According to r²SCAN+rVV10//rev-vdW-DF2, the dissociation of adsorbed SiH3N(CH3)2 into adsorbed SiH2N(CH3)2 and H on the Cl-covered, Si-terminated NiSi2(111) surface (8.7 Cl nm⁻²) (surface cell area 1.15 nm²) (remark: the same calculation in rev-vdW-DF2 missed its lab check on clean surfaces' barriers; the surface itself rearranges; the layer rearranges into a higher form than its reference, and a lower one may exist; it binds differently on the clean surface) has a transition-state energy relative to that on the clean surface, both referenced to the gas phase of 1.77 eV. According to rev-vdW-DF2, SiH4* → SiH3* + H* on Mo(321) precovered with 7.2 Cl/nm² (surface cell area 1.11 nm²) (remark: this method missed its lab check on clean surfaces' barriers; the clean surface's value is doubtful) has a transition-state energy relative to that on the clean surface, both referenced to the gas phase of 1.27 eV. According to rev-vdW-DF2, the splitting of Ta(CH3)3Cl2* into Ta(CH3)2Cl2* and CH3* on the silicon-terminated (10-12) face of TaSi2 already carrying 6.5 adsorbed iodine atoms per square nanometer (surface cell area 1.53 nm²) (remark: this method missed its lab check on clean surfaces' barriers; the surface itself rearranges; the layer rearranges into a higher form than its reference, and a lower one may exist; the search may have missed a lower arrangement of the layer; only an estimate, as no saddle converged; it binds differently on the clean surface) has a transition-state energy relative to that on the clean surface, both referenced to the gas phase of 2.29 eV. At the optB88-vdW//rev-vdW-DF2 level, CH3OH* → CH3O* + H* on Ru(10-15) at a TMM precoverage of 2.2 nm⁻² (1.35 nm² cell, tmm: trimethylenemethane) (remark: the same calculation in rev-vdW-DF2 missed its lab check on clean surfaces' barriers; the layer has a lower arrangement that the search missed; counts from the reactant's rearranged layer; the top may be too high, as its layer is in a higher form than the reactant's; the search may have missed a lower arrangement of the layer) shows a transition-state energy relative to that on the clean surface, both referenced to the gas phase of 0.20 eV. At the RPBE//rev-vdW-DF2 level, the dissociation of adsorbed MoO2Br2 into adsorbed MoOBr2 and O on the Mo-covered, Si-terminated Mo3Si(110) surface (17.7 Mo nm⁻²) (surface cell area 1.35 nm²) (remark: the barrier may be too high, as the path starts above the reactants' lowest state; the clean surface's value is doubtful) shows a transition-state energy relative to that on the clean surface, both referenced to the gas phase of -4.50 eV. According to r²SCAN+rVV10//rev-vdW-DF2, the reaction Ru(EtCp)2* → Ru(cyclo[C(CHCH3)CHCHCHCH])(EtCp)* + H* on Al-terminated RuAl(100) precovered with 13.6 H per nm² (1.61 nm² cell) (remark: the same calculation in rev-vdW-DF2 missed its lab check on clean surfaces' barriers; it binds differently on the clean surface) has a transition-state energy relative to that on the clean surface, both referenced to the gas phase of -0.61 eV. According to RPBE//rev-vdW-DF2, the reaction SiHCl3* → SiHCl2* + Cl* on Si-terminated MnP-type RhSi(011) (axes b < a < c) precovered with 20.2 Rh per nm² (1.58 nm² cell) (remark: the clean surface's value is doubtful; the saddle is mainly another motion than the bond's breaking) has a transition-state energy relative to that on the clean surface, both referenced to the gas phase of 0.08 eV. At the rev-vdW-DF2 level, the surface reaction CH3CH2I(ads) → C2H5(ads) + I(ads) on Rh(111) precovered with 1.9 ethylcyclopentadienyl groups per nm² (surface cell area 1.57 nm²) (remark: this method missed its lab check on clean surfaces' barriers; the clean surface's cell may differ in width) shows a transition-state energy relative to that on the clean surface, both referenced to the gas phase of 0.19 eV.